DFT results

MVS run on Sc2Br2Cl in C2/m, neutral Li interstitial, 30-atom cell finished: calculated largest energy gap near the Fermi level = 0.736 eV, calculated HOMO-LUMO gap = 0.000 eV
DFT (PBEsol) run on K5CuBi2 in R-3m finished: CBM effective mass = 0.13 m_0
AM05 run on YScN2 in I41/amd, (110) surface, 6.6 Å film finished: electron affinity = 1.8 eV
r2SCAN+SOC run on Sn2Se3 in Cc, point defect V_Se^{0} (site 2 of 3), 30-atom cell, Se-rich (remark: doubtful: it includes the strain energy of another functional's geometry) finished: E_f = 0.9 eV
DFT (PBEsol) run on SrTcO3 in C2/m, point defect Bi_Tc, 1 in 6 (remark: doubtful: the moment doesn't fit the electron count, so bands are partly filled on this k-mesh) finished: calculated largest energy gap near the Fermi level = 0.331 eV
DFT (r2SCAN) run on Sc3S4 in Cmmm, point defect Hf_Sc (site 2 of 2), 1 in 12 finished: a = 7.384 Å, lattice constant b = 10.23 Å, lattice parameter c = 3.681 Å, average distance from the impurity site to the 6 nearest atoms = 2.564 Å, volumetric strain based on volume per atom = -0.762 %
HSE12s run on Hf3Ta2NbC6 in P-3m1, neutral Ta-on-Hf antisite (site 2 of 2), 36-atom cell finished: mean density of states in a window of roughly ±0.4 eV centred on EF = 0.230 states/eV per atom
DFT (r2SCAN) run on LaTi2Rh2 in I4/mmm, neutral Ti vacancy, 25-atom cell finished: mean density of states in a window of roughly ±0.4 eV centred on EF = 0.917 states/eV per atom
WC run on Zr2Rh2Ag (100) surface in P4/mbm, 3.7 Å film (remark: doubtful: it includes the strain energy of another functional's geometry) finished: surface formation energy = 2.1 J m-2
hybrid DFT (HSE06) run on MgY2F8 (001) surface in C2/m, 12.9 Å film finished: calculated bandgap = 8.4 eV
BLYP run on ScNbSi (100) surface in P4/nmm, 9.6 Å film finished: mean density of states in a window of roughly ±0.2 eV centred on EF = 1.151 states/eV per atom
DFT (PBEsol) run on Sc8FeCu2 in C2/m, point defect Sc_i^{0}, 33-atom cell finished: mean density of states in a window of roughly ±0.4 eV centred on EF = 0.883 states/eV per atom
SevenNet-0 (machine-learned potential) run on CuRh2O4 in Fd-3m, F substituting for O, 1 in 16 finished: energy of substitution = -0.8 eV
HSE06+D3 run on In2GaTeSe2 in Cm, 2D form, 1 layer (remark: doubtful) finished: VBM depth below vacuum = 6.0 eV
hybrid DFT (HSE06) run on BaMg2S3 (010) surface in Immm, 12.9 Å film finished: electron affinity = 2.6 eV
DFT (r2SCAN) run on Cs4AuBr3 in Cmmm, point defect Se_Br (site 1 of 2), 1 in 12 (remark: doubtful: two programs disagree under PBEsol) finished: maximum atom-resolved spin moment = 0.858 Bohr magnetons
hybrid DFT (HSE06) run on ZrCo4Au in F-43m, point defect V_Au^{0}, 24-atom cell finished: mean density of states in a window of roughly ±0.4 eV centred on EF = 0.380 states/eV per atom, spin polarization ratio near the Fermi energy = -22.42 %, maximum atom-resolved spin moment = 2.053 Bohr magnetons
DFT (r2SCAN) run on W2Mo5 in I4/mmm (remark: doubtful) finished: mean density of states in a window of roughly ±0.2 eV centred on EF = 0.477 states/eV per atom
DFT (PBEsol) run on Ba2OFAt in C2/m, point defect La_Ba (5-fold site), 1 in 12 (remark: doubtful: the result may have an error that comes from the set-up or the analysis) finished: maximum atom-resolved spin moment = 0.053 Bohr magnetons
DFT (LDA) run on Ti2GaC MAX phase, point defect Br_C, 1 in 8 finished: mean density of states in a window of roughly ±0.4 eV centred on EF = 0.460 states/eV per atom
r2SCAN-L run on ThOsSi3 in I4mm, point defect V_Os^{0}, 25-atom cell finished: mean density of states in a window of roughly ±0.4 eV centred on EF = 0.394 states/eV per atom
B1WC run on delafossite CuAlO2 in R-3m, point defect Ag_Cu, 1 in 16 finished: calculated largest energy gap near the Fermi level = 3.315 eV, calculated HOMO-LUMO gap = 3.315 eV
DFT (PBEsol) run on RaMn2Bi2 in I4/mmm finished: maximum atom-resolved spin moment = 3.865 Bohr magnetons
hybrid DFT (HSE06) run on Fe3CoNi12 in Amm2 (remark: doubtful: the run may have ended in a false, metastable or unconverged electronic or spin state) finished: mean density of states in a window of roughly ±0.4 eV centred on EF = 0.230 states/eV per atom, spin polarization ratio near the Fermi energy = -4.21 %
HSE12s run on Ti2TaW2Mo4 in C2/m finished: mean density of states in a window of roughly ±0.2 eV centred on EF = 0.662 states/eV per atom
r2SCAN+SOC run on Y2CuO4 in Cmce, point defect Lu_Y, 1 in 8 finished: mean density of states in a window of roughly ±0.4 eV centred on EF = 0.138 states/eV per atom
DFT (PBEsol) run on CsGaBr4 in Pnma, (100) surface, 6.1 Å film finished: VBM depth below vacuum = 6.9 eV
DFT (r2SCAN) run on Ge2Bi2Se5 in Cm finished: a = 12.95 Å, lattice constant b = 5.793 Å, lattice parameter c = 9.104 Å, density ρ = 6.274 g/cc, mean NN distance = 2.648 Å, lattice parameter β (conventional cell) = 132.0 degrees
DFT (r2SCAN) run on CaPb4S5 in I4/m finished: a = 9.373 Å, lattice parameter c = 5.930 Å
MACE-MPA-0 (machine-learned potential) run on Ru4CoAl5 in P4/mmm finished: lowest zone-center optical phonon frequency (negative if imaginary) = 78.53 cm⁻¹
DFT (PBEsol) run on UCoP2 in P4/nmm finished: cell volume per atom = 15 Å3/atom
HSE12 run on ordered Hf0.5Zr0.5N in Pmmn, point defect W_Hf, 1 in 8 finished: mean density of states in a window of roughly ±0.4 eV centred on EF = 0.218 states/eV per atom